- orthorhombic Sc2CuSn6 [Cmmm, No. 65]: r²SCAN absorption cross section per particle volume (C_abs/V) for a small sphere immersed in water, 400 to 700 nm 11 μm²/μm³, absorption cross section per particle volume (C_abs/V) for a small sphere immersed in water, 700 to 1350 nm 3.3 μm²/μm³
- orthorhombic FrZnSbTe3 [Cmcm, No. 63]: r2SCAN+rVV10 absorption cross section per particle volume (C_abs/V) for a small sphere immersed in water, 400 to 700 nm 12 μm²/μm³, absorption cross section per particle volume (C_abs/V) for a small sphere immersed in water, 700 to 1350 nm 2.4 μm²/μm³
- orthorhombic Mg2Pd5Sb [Pbam, No. 55]: r²SCAN absorption cross section per particle volume (C_abs/V) for a small sphere immersed in water, 400 to 700 nm 20 μm²/μm³, absorption cross section per particle volume (C_abs/V) for a small sphere immersed in water, 700 to 1350 nm 4.9 μm²/μm³
- orthorhombic ZrTa2N4 [Cmcm, No. 63]: r²SCAN absorption cross section per particle volume (C_abs/V) for a small sphere immersed in water, 400 to 700 nm 15 μm²/μm³, absorption cross section per particle volume (C_abs/V) for a small sphere immersed in water, 700 to 1350 nm 10 μm²/μm³
- rhombohedral Sc4RhCu2Al [R-3m, No. 166]: r²SCAN absorption cross section per particle volume (C_abs/V) for a small sphere immersed in water, 400 to 700 nm 20 μm²/μm³, absorption cross section per particle volume (C_abs/V) for a small sphere immersed in water, 700 to 1350 nm 7.3 μm²/μm³
- rhombohedral BaPd2PtIn4 [R-3m, No. 166]: r²SCAN absorption cross section per particle volume (C_abs/V) for a small sphere immersed in water, 400 to 700 nm 27 μm²/μm³, absorption cross section per particle volume (C_abs/V) for a small sphere immersed in water, 700 to 1350 nm 4.6 μm²/μm³
- orthorhombic La4Ni3Ru [Pmm2, No. 25]: r²SCAN absorption cross section per particle volume (C_abs/V) for a small sphere immersed in water, 400 to 700 nm 13 μm²/μm³, absorption cross section per particle volume (C_abs/V) for a small sphere immersed in water, 700 to 1350 nm 4.1 μm²/μm³
- tetragonal HfTi4Zn [P4/mmm, No. 123]: r²SCAN absorption cross section per particle volume (C_abs/V) for a small sphere immersed in water, 400 to 700 nm 16 μm²/μm³, absorption cross section per particle volume (C_abs/V) for a small sphere immersed in water, 700 to 1350 nm 4.7 μm²/μm³
- tetragonal ZrTa4Ir5 [P4/mmm, No. 123]: r²SCAN absorption cross section per particle volume (C_abs/V) for a small sphere immersed in water, 400 to 700 nm 8.7 μm²/μm³, absorption cross section per particle volume (C_abs/V) for a small sphere immersed in water, 700 to 1350 nm 8.3 μm²/μm³
- orthorhombic La2PtCu5 [Cmcm, No. 63]: r²SCAN absorption cross section per particle volume (C_abs/V) for a small sphere immersed in water, 400 to 700 nm 20 μm²/μm³, absorption cross section per particle volume (C_abs/V) for a small sphere immersed in water, 700 to 1350 nm 5.1 μm²/μm³
- orthorhombic Mg6InSn5 [Immm, No. 71]: r²SCAN absorption cross section per particle volume (C_abs/V) for a small sphere immersed in water, 400 to 700 nm 9.1 μm²/μm³, absorption cross section per particle volume (C_abs/V) for a small sphere immersed in water, 700 to 1350 nm 3.4 μm²/μm³
- tetragonal CaMgBi [I4/mmm, No. 139]: r2SCAN+rVV10 absorption cross section per particle volume (C_abs/V) for a small sphere immersed in water, 400 to 700 nm 10 μm²/μm³, absorption cross section per particle volume (C_abs/V) for a small sphere immersed in water, 700 to 1350 nm 2.8 μm²/μm³